Simulation summary

[r2SCAN+rVV10] SeO in Fmm2: D_calc = 4.96 g cm⁻³, ΔE vs. competing phases = 326 meV atom⁻¹, atomization energy per atom = 3.01 eV atom⁻¹, electronic DOS g(EF) = 0.30 per eV per atom